DFT results

The Ge–Y complex (GeLa–YLa) in hexagonal La2O3 (P-3m1) (charge 0, spin 1/2, about Cs symmetry, nucleus: La with 7 O at 2.38 to 2.78 Å, 3.93 Å from the atom with the most spin, mean of 2 alike) was studied in DFT-HSE06 (remark: this charge is never the stable one; the isotropic part lacks core polarization), where its principal ¹³⁹La hyperfine value (smallest in size) equals 7.19 MHz, its principal ¹³⁹La hyperfine value (middle in size) equals 7.41 MHz and its principal ¹³⁹La hyperfine value (largest in size) equals 10.7 MHz.